{"compound": "Ba6 N6 O1 Tc2", "space_group": "R-3", "method": "DFT (r2SCAN)", "(ρλ)_max (worst transport axis) [×10⁻¹⁶ Ω m²]": 146, "transport spin polarization Pt [%]": 100}